DFT results

a 3-atom Ag cluster on bare TiN(111), ending in Ti, lowest form found, unreacted with the surface; GGA-PBEsol (remark: the same calculation in r2SCAN+rVV10 missed its lab check; the program warned about an electronic state; the slab's magnetism may be an artefact); single-atom removal energy, referenced to an isolated adatom on the surface: 0.21 eV
Cu_4 cluster on α-cristobalite SiO2(101) with 4.9 single silanols per nm², lowest-energy isomer identified, without surface reaction; GGA-PBEsol (remark: the same calculation in r2SCAN+rVV10 missed its lab check; may include a change of the surface itself; the flat form isn't level); single-atom removal energy, referenced to an isolated adatom on the surface: 2.24 eV